NH3 adsorbed on Ir(211) precovered with 1.6 (MeCp) per nm², 1.82 nm² cell / optB88-vdW//rev-vdW-DF2 (remark: the same calculation in rev-vdW-DF2 missed its lab check on clean surfaces; the clean surface's cell may differ in width) / change in E_ads with respect to the pristine surface (positive = less strongly bound) 0.28 eV
shorted MIM capacitor with a wurtzite Al0.67Sc0.33N(0001) dielectric and Mo(110) electrodes, 8 cation planes thick, ordered alloy with zigzag chains of the rarer cation, bcc Mo strained to fit the film, abrupt single-domain model, with 1/3 N added for each outermost cation at its top interface, at the bottom electrode / RPBE on r2SCAN+rVV10 geometries (remark: the same calculation in r2SCAN+rVV10 missed its lab check; an electrode reconstructed; includes any change in the interface's bonding) / switching-induced shift of the electron injection barrier (P away from minus toward the electrode) -0.36 eV
AlN, Ga(Al)-Si(Al), charge -1, atom: N with 1 Si at 1.68 Å, 2 Al at 1.88 Å and 1 Ga at 2.18 Å, 1.7 Å from the defect / PBEsol ΔSCF on r2SCAN geometries (remark: such values missed their lab check) / N 1s core-electron binding energy shift (ΔCEBE) relative to the pristine lattice -0.92 eV
amorphous Ga-Zn oxide (Ga:Zn = 5:1), Ga atom (with a share of the trapped electrons; neighbours O at 1.85, 1.91 and 1.97 Å; nearest metal Ga at 2.40 Å; 1.56 Å from the defect) at an O vacancy with one H 2.2 Å away (charge -1; as H on metal; the missing O was bonded to 2 Ga and 1 Zn; the metals nearest to the vacant site are Ga at 1.4 Å, Ga at 1.6 Å, Zn at 2.4 Å, Ga at 2.7 Å and Zn at 3.1 Å) / LAK ΔSCF on r2SCAN geometries (remark: not checked against measurements; a learned potential made the glass; metals trap two of the electrons; without the cell's charged background, about 0.2 eV higher per unit of positive charge) / core-electron binding energy shift ΔCEBE of Ga 2p from the Ga mean in the defect-free film -0.56 eV
amorphous Si3N4 bearing 4.3 NH2 groups and 4.3 NH groups per square nanometer, Si atom (in a molecule with no bond to the surface; bonded to 2 N and 2 C) of intact adsorbed SiMe2(NMe2)2, coverage 0.86 per nm² / HSE06 ΔSCF on r2SCAN+rVV10 geometries (remark: its lab check passed, but had no case like this; one small patch, and a learned potential made the glass; the surface is metastable, as it has a lower form) / Si 2p3/2 BE (vs. E_vac of the adsorbate-free surface, one-point calibration to experiment) 105.39 eV / binding energy offset of the silicon 2p3/2 photoemission peak from the substrate's own peak 0.13 eV
ferroelectric o-phase (Pca21) HfO2 (001) layer between two grounded Zr (0001) contacts, 8 cation planes thick, hcp Zr strained to fit the film, abrupt single-domain model, polarization counted from cubic fluorite / r2SCAN+rVV10 (remark: not checked against measurements) / lower principal epitaxial strain of the electrode on the film (tensile positive) -7.1 % / major principal strain imposed on the electrode to fit the film (positive in tension) -6.8 %
VSi2 [P6_222], O atoms randomly occupying interstitial sites, 12.2 per 100 lattice sites, begun with parallel moments / DFT (PBEsol) (remark: the interstitials may not be on their most stable site) / smallest nearest-neighbour separation between oxygen atoms 2.21 Å / smallest separation between any oxygen atom and its nearest vanadium neighbour 1.89 Å / smallest separation between any oxygen atom and its nearest silicon neighbour 1.67 Å / smallest nearest-neighbour separation between vanadium atoms 2.65 Å / smallest separation between any vanadium atom and its nearest silicon neighbour 2.33 Å / smallest nearest-neighbour separation between silicon atoms 2.32 Å
surface reaction Si3H8* → SiH3SiH2SiH2* + H* on nickel-terminated δ-Ni2Si(100) (axes b < a < c) precovered with 5.7 chlorine atoms/nm², 1.05 nm² cell / r2SCAN+rVV10//rev-vdW-DF2 (remark: not checked against measurements; an adsorbed state may be short-lived; it may split as it lands; an adsorbate has partly split) / energy change of the surface reaction, each species adsorbed on its own -0.62 eV